DFT results

GeSi3 in No. 31 by SevenNet-0 (machine-learned potential) -> lowest zone-center optical phonon frequency (negative if imaginary) 98.02 1/cm
NaCuS in No. 129, +3% equibiaxial strain in (001), other strain components zero by LDA -> lowest zone-center optical phonon frequency (negative if imaginary) 69.79 1/cm